Calculated properties

| Crystal | Space group | System | Method | Remark | Result |
|---|---|---|---|---|---|
| rhombohedral LaAlO3 | R-3c | Mg on Al's site next to N on O's site | hybrid DFT (HSE06) | shallow levels aren't counted | highest stable q 4 e; lowest charge at which the defect is stable -2 e |
| monoclinic hafnia | - | O–H defect pair (O_i–H_i) | hybrid DFT (HSE06) | shallow levels aren't counted | highest stable q 3 e; lowest charge at which the defect is stable -3 e |
| corundum (aluminum oxide) | - | La–Cl defect pair (La_Al–Cl_O) | hybrid DFT (HSE06) | shallow levels aren't counted | highest stable q 2 e |
| zinc blende gallium arsenide | - | Zn–Si defect pair (Zn_Ga–Si_As) | hybrid DFT (HSE06) | shallow levels aren't counted | highest stable q 0 e; lowest charge at which the defect is stable -2 e |
| α-quartz SiO2 | P3221 | Al on Si's site next to C on O's site | hybrid DFT (HSE06) | Al_Si–C_O(+3) may not be converged; shallow levels aren't counted | highest stable q 3 e |
| diamond-cubic germanium | - | In–Ga defect pair (In_Ge–Ga_Ge) | hybrid DFT (HSE06) | shallow levels aren't counted | highest stable q 0 e; lowest charge at which the defect is stable -2 e |
| hafnon (hafnium silicate) | - | La–Al defect pair (La_Hf–Al_Si) | hybrid DFT (HSE06) | the host may rearrange around Al_Si–La_Hf(+1); Al_Si–La_Hf can rearrange into a lower defect; shallow levels aren't counted | highest stable q 1 e |
| sinoite (disilicon dinitride oxide) | - | O–C defect pair (O_N–C_N) | hybrid DFT (HSE06) | shallow levels aren't counted | highest stable q 1 e; lowest charge at which the defect is stable -2 e |
| C | Fd-3m | P on C's site next to P on C's site | hybrid DFT (HSE06) | shallow levels aren't counted | highest stable q 2 e |